compound, symmetry, case, theory, remark, result
single zinc adatom on the silicon (100)-(2×1) surface with one hydrogen atom bonded to every dimer atom, -, adsorbed without reacting with the surface, PBEsol, the same calculation in r2SCAN+rVV10 missed its lab check, energy required to remove the adatom from the surface to vacuum as a free atom 0.37 eV
β-trisilicon tetranitride, P63/m, "iridium interstitial defect, spin-1 center in the +1 charge state, symmetry close to S6", DD-PBE0 on HSE06 geometries, -, sum of Ir atomic spin populations 1.57 electrons; sum of N atomic spin populations 0.43 electrons; sum of Si atomic spin populations 0.00 electrons
monoclinic hafnium(IV) oxide, -, "rhodium incorporated on the hafnium sublattice, charge -2, spin 1/2, about C1 symmetry, nucleus: O with 3 Hf at 2.07 to 2.12 Å, 2.81 Å from the atom with the most spin", DD-PBE0 on HSE06 geometries, -, Fermi contact hyperfine coupling a_iso of ¹⁷O -3.51 MHz; anisotropic part b of the ¹⁷O hyperfine interaction (A∥ = a_iso + 2b) -1.10 MHz; CQ(¹⁷O) 2.28 MHz; net unpaired spin inside the atomic Voronoi polyhedron 0.006 electrons
wurtzite AlN with Hf on 6.25% of the cation sites and compensating vacancies on 2.08% of the cation sites, -, "(0001) film at +3% biaxial strain, one quasi-random Al44Hf3N48 cell, uniform polarization reversal through the layered hexagonal structure", r2SCAN, the same calculation in r2SCAN+rVV10 missed its lab check; real films switch at far lower fields, "theoretical intrinsic coercivity from the steepest slope of the polarization-reversal path, forward 17.6 MV/cm; intrinsic coercive field for backward switching, from the steepest slope of the energy path 17.7 MV/cm"
a-InGaZnO (In:Ga:Zn = 10:1:1), -, "In atom (bonded to 5 O; 2.97 Å from the defect) at interstitial H (charge -1; as a hydroxyl; nearest metals In at 2.7 Å, In at 2.8 Å, In at 2.8 Å, In at 3.0 Å and In at 3.0 Å)", r2SCAN, "not checked against measurements; a learned potential made the glass; metals trap two of the electrons, and in HSE06 such forms are almost never as stable as charge +1; includes a lasting rearrangement of the glass; without the cell's charged background, about 0.2 eV higher per unit of positive charge; with the core hole its sign may differ", "initial-state ΔBE(In 1s) vs. the In mean in the defect-free film 0.37 eV; In 1s binding energy shift in the initial-state approximation, relative to the same atom without the defect 0.16 eV"
cubic magnesium monoxide, Fm-3m, "lithium incorporated on the magnesium sublattice adjacent to nitrogen incorporated on the oxygen sublattice, defect charge +1, electron spin 1/2, point symmetry ~C1", r²SCAN on HSE06 geometries, this charge is never the stable one, sum of Li atomic spin populations 0.00 electrons; sum of Mg atomic spin populations 0.06 electrons; sum of N atomic spin populations 0.70 electrons; sum of O atomic spin populations 0.24 electrons
single layer of MoS2, -, "one impact of a neutral 5 eV O atom, incident along the normal, aimed at a point 0.1 Å from the highest Mo atom, on a line that passes 1.77 Å from S at the top and 1.80 Å from S at the top, slab at 0 K", r²SCAN molecular dynamics, "not checked against measurements; one trajectory, not a mean", "relaxed depth of the O that stays, relative to the highest host atom, positive downward -1.4 Å; broken-bond count in the slab among the atoms that remain, after relaxation 0.00"
wurtzite AlN with Be on 12.5% of the cation sites and Ti on 12.5% of the cation sites, -, "stress-free, one quasi-random Al36Be6Ti6N48 cell, lowest unconstrained path found for polarization reversal in 48 formula units", r²SCAN+rVV10, -, V/N_cation at the transition state 20.88 Å^3; c/a ratio at the transition state 1.592; calculated band gap Eg (at the transition state) 1.81 eV
reaction of H3PO4 with Si(OSiH3)(OH)2–OSiH3 (model compound for SiO2) that cleaves the Si–O linkage in aqueous solution, -, "cluster-continuum, 1 added explicit waters, etchant at 1 M, addition–elimination via an adduct", ωB97M-V/SMD//B3LYP-D4, this method missed its lab check, relative electronic energy of the product complex (separated reactants set to zero) -41.7 kJ/mol
clean TiN(100), -, "intact adsorbed CH2, areal coverage of 0.86 per square nanometer", r²SCAN on r²SCAN+rVV10 geometries, -, work function after adsorption 2.77 eV
the gas-phase ligand exchange Ir(CH2CHCH2)(CO)3 + Zn(C2H5)2 → Ir(C2H5)(CO)3 + Zn(CH2CHCH2)(C2H5), -, -, r²SCAN-D4//ωB97X-D3(BJ), not checked against measurements, reaction enthalpy ΔHr (298 K) 50.8 kJ/mol
orthorhombic silicon carbodiimide nitride, Aea2, scandium incorporated on the silicon sublattice, HSE06, -, "shortest Sc–N bond length, q = +1 1.99 Å; Sc off-site displacement, q = +1 0.30 Å; shortest Sc–N bond length, q = 0 2.00 Å; Sc off-site displacement, q = 0 0.30 Å; shortest Sc–N bond length, q = -1 2.02 Å; Sc off-site displacement, q = -1 0.33 Å"